1. Cu2SnO3 (space group Imm2), hole carriers: HSE06 + SOC max. power factor/τ (T = 300 K) 7.2 ×10¹⁰ W/(m K² s), max. power factor/τ (T = 600 K) 12 ×10¹⁰ W/(m K² s), max. power factor/τ (T = 900 K) 11 ×10¹⁰ W/(m K² s)
2. HgGa4As4S (space group R3m), hole carriers: r2SCAN + SOC (remark: The undoped crystal's own electrons and holes change the coefficient by 10 μV/K or more up to 10¹⁸ per cm³ at 900 K, and the second set's often at heavier doping and lower temperature too. Those values hang on the gap, and on giving electrons and holes the same relaxation time. r2SCAN usually makes a gap too narrow. HSE06 gives these bands a gap of 1.01 eV) maximum PF/τ at 600 K with a Seebeck coefficient of at least 100 μV/K in magnitude 17 ×10¹⁰ W/(m K² s)
3. strontium hexagallate (SrGa12O19) (space group P6_3/mmc), mobile electrons: r2SCAN + SOC max. power factor/τ (T = 600 K) 6.0 ×10¹⁰ W/(m K² s), max. power factor/τ (T = 900 K) 10 ×10¹⁰ W/(m K² s)
4. La2YScO6 (space group P2_1/c), hole carriers: r2SCAN + SOC max. power factor/τ (T = 300 K) 18 ×10¹⁰ W/(m K² s), max. power factor/τ (T = 600 K) 24 ×10¹⁰ W/(m K² s), max. power factor/τ (T = 900 K) 25 ×10¹⁰ W/(m K² s)
5. barium tungsten oxide-II, hole carriers: HSE06 + SOC (remark: The holes are so heavy that they may hop rather than move in bands, which the calculation assumes) max. power factor/τ (T = 600 K) 5.1 ×10¹⁰ W/(m K² s), max. power factor/τ (T = 900 K) 5.3 ×10¹⁰ W/(m K² s)
6. cesium tetrahydroaluminate (CsAlH4) (space group Pnma), hole carriers: r2SCAN + SOC (remark: The holes are so heavy that they may hop rather than move in bands, which the calculation assumes) max. power factor/τ (T = 600 K) 19 ×10¹⁰ W/(m K² s)
7. Rb2SnAs2 (space group Ibam), holes: HSE06 + SOC maximum PF/τ at 300 K with a Seebeck coefficient of at least 100 μV/K in magnitude 6.1 ×10¹⁰ W/(m K² s)
8. Sn5TeS4 (space group C2/m), hole carriers: HSE06 + SOC max. power factor/τ (T = 900 K) 47 ×10¹⁰ W/(m K² s)
9. O1-NiO2 (space group P-3m1), holes: HSE06 + SOC max. power factor/τ (T = 300 K) 31 ×10¹⁰ W/(m K² s), max. power factor/τ (T = 600 K) 57 ×10¹⁰ W/(m K² s), max. power factor/τ (T = 900 K) 75 ×10¹⁰ W/(m K² s)
10. 27R-carborundum (space group R3m), mobile electrons: HSE06 + SOC maximum PF/τ at 600 K with a Seebeck coefficient of at least 100 μV/K in magnitude 17 ×10¹⁰ W/(m K² s), maximum PF/τ at 900 K with a Seebeck coefficient of at least 100 μV/K in magnitude 28 ×10¹⁰ W/(m K² s)
11. LaAuSb (space group P6_3/mmc), hole carriers: r2SCAN + SOC (remark: The undoped crystal's own electrons and holes change the coefficient by 10 μV/K or more up to 10²⁰ per cm³ at 300 K, up to 10²⁰ at 600 K and up to 10²⁰ at 900 K, and the second set's often at heavier doping and lower temperature too. Those values, of which some even have their sign reversed, hang on the overlap, and on giving electrons and holes the same relaxation time. r2SCAN can close a real gap) max. power factor/τ (T = 300 K) 2.2 ×10¹⁰ W/(m K² s), max. power factor/τ (T = 900 K) 13 ×10¹⁰ W/(m K² s)
12. SrSb2F12 (space group P-1), hole carriers: r2SCAN + SOC (remark: The holes are so heavy that they may hop rather than move in bands, which the calculation assumes) max. power factor/τ (T = 900 K) 7.3 ×10¹⁰ W/(m K² s)
13. Ba4Bi2O (space group I4mm), electrons: r2SCAN + SOC (remark: The undoped crystal's own electrons and holes change the coefficient by 10 μV/K or more up to 10¹⁸ per cm³ at 600 K and up to 10¹⁹ at 900 K, and the second set's often at heavier doping and lower temperature too. Those values hang on the gap, and on giving electrons and holes the same relaxation time. r2SCAN usually makes a gap too narrow. HSE06 gives these bands a gap of 0.49 eV) max. power factor/τ (T = 600 K) 16 ×10¹⁰ W/(m K² s)
14. β′-Mg9Si5, hole carriers: r2SCAN + SOC (remark: The undoped crystal's own electrons and holes change the coefficient by 10 μV/K or more up to 10¹⁹ per cm³ at 300 K, up to 10¹⁹ at 600 K and up to 10²⁰ at 900 K, and the second set's often at heavier doping and lower temperature too. Those values, of which some even have their sign reversed, hang on the gap, and on giving electrons and holes the same relaxation time. r2SCAN usually makes a gap too narrow. HSE06 gives these bands a gap of 0.17 eV) max. power factor/τ (T = 900 K) 74 ×10¹⁰ W/(m K² s)
15. Bi4In2S9 (space group P-3c1), mobile electrons: HSE06 + SOC maximum PF/τ at 300 K with a Seebeck coefficient of at least 100 μV/K in magnitude 2.7 ×10¹⁰ W/(m K² s), maximum PF/τ at 600 K with a Seebeck coefficient of at least 100 μV/K in magnitude 7.8 ×10¹⁰ W/(m K² s)
16. Ruddlesden-Popper Ca4Ti3O10, mobile electrons: r2SCAN + SOC max. power factor/τ (T = 300 K) 9.7 ×10¹⁰ W/(m K² s), max. power factor/τ (T = 600 K) 22 ×10¹⁰ W/(m K² s), max. power factor/τ (T = 900 K) 38 ×10¹⁰ W/(m K² s)
17. marcasite-type iron diselenide, mobile electrons: HSE06 + SOC max. power factor/τ (T = 300 K) 8.5 ×10¹⁰ W/(m K² s), max. power factor/τ (T = 600 K) 37 ×10¹⁰ W/(m K² s), max. power factor/τ (T = 900 K) 65 ×10¹⁰ W/(m K² s)
18. tricalcium diphosphide (Ca3P2) (space group C2/m), hole carriers: HSE06 + SOC max. power factor/τ (T = 900 K) 20 ×10¹⁰ W/(m K² s)
19. CsAlF4·2H2O (space group C2/c), hole carriers: HSE06 + SOC (remark: The holes are so heavy that they may hop rather than move in bands, which the calculation assumes) max. power factor/τ (T = 300 K) 5.4 ×10¹⁰ W/(m K² s), max. power factor/τ (T = 600 K) 5.7 ×10¹⁰ W/(m K² s), max. power factor/τ (T = 900 K) 5.6 ×10¹⁰ W/(m K² s)
20. Ag8Te3Se (space group P1), mobile electrons: HSE06 + SOC maximum PF/τ at 900 K with a Seebeck coefficient of at least 100 μV/K in magnitude 8.9 ×10¹⁰ W/(m K² s)
21. β-cadmium diphosphide (space group P4_32_12), mobile electrons: r2SCAN + SOC max. power factor/τ (T = 300 K) 8.8 ×10¹⁰ W/(m K² s), max. power factor/τ (T = 600 K) 18 ×10¹⁰ W/(m K² s), max. power factor/τ (T = 900 K) 32 ×10¹⁰ W/(m K² s)
22. Ba3Te2S (space group P-3m1), hole carriers: HSE06 + SOC maximum PF/τ at 300 K with a Seebeck coefficient of at least 100 μV/K in magnitude 2.9 ×10¹⁰ W/(m K² s)
23. 2H-LiNbS2 (space group P63/mmc), holes: HSE06 + SOC max. power factor/τ (T = 600 K) 18 ×10¹⁰ W/(m K² s)
24. Ag2HgSnSe2S2 (space group Fmm2), hole carriers: HSE06 + SOC maximum PF/τ at 300 K with a Seebeck coefficient of at least 100 μV/K in magnitude 6.3 ×10¹⁰ W/(m K² s)
25. K(HF)(H2PO4) (space group P2_1/c), hole carriers: HSE06 + SOC (remark: The holes are so heavy that they may hop rather than move in bands, which the calculation assumes) max. power factor/τ (T = 300 K) 7.4 ×10¹⁰ W/(m K² s)
26. La2YScS6 (space group P2_1/c), hole carriers: r2SCAN + SOC max. power factor/τ (T = 900 K) 23 ×10¹⁰ W/(m K² s)
27. Li2In2SiS6 (space group Cc), holes: r2SCAN + SOC max. power factor/τ (T = 600 K) 21 ×10¹⁰ W/(m K² s), max. power factor/τ (T = 900 K) 27 ×10¹⁰ W/(m K² s)
28. BiMgVO5 (space group P2_1/c), mobile electrons: HSE06 + SOC max. power factor/τ (T = 600 K) 12 ×10¹⁰ W/(m K² s), max. power factor/τ (T = 900 K) 12 ×10¹⁰ W/(m K² s)
29. Cd4SiS6 (space group Cc), holes: HSE06 + SOC max. power factor/τ (T = 300 K) 12 ×10¹⁰ W/(m K² s)
30. rubidium hexafluoronickelate(IV) (Rb2NiF6) (space group Fm-3m), hole carriers: HSE06 + SOC (remark: The holes are so heavy that they may hop rather than move in bands, which the calculation assumes) max. power factor/τ (T = 300 K) 9.4 ×10¹⁰ W/(m K² s), max. power factor/τ (T = 600 K) 7.1 ×10¹⁰ W/(m K² s), max. power factor/τ (T = 900 K) 6.4 ×10¹⁰ W/(m K² s)
31. Bi2Sb2Te3Se3 (space group R3m), hole carriers: HSE06 + SOC maximum PF/τ at 300 K with a Seebeck coefficient of at least 100 μV/K in magnitude 7.9 ×10¹⁰ W/(m K² s)
32. K5AuP2 (space group P6_3/mmc), mobile electrons: r2SCAN + SOC (remark: The undoped crystal's own electrons and holes change the coefficient by 10 μV/K or more up to 10¹⁸ per cm³ at 900 K, and the second set's often at heavier doping and lower temperature too. Those values hang on the gap, and on giving electrons and holes the same relaxation time. r2SCAN usually makes a gap too narrow. HSE06 gives these bands a gap of 1.23 eV) maximum PF/τ at 900 K with a Seebeck coefficient of at least 100 μV/K in magnitude 14 ×10¹⁰ W/(m K² s)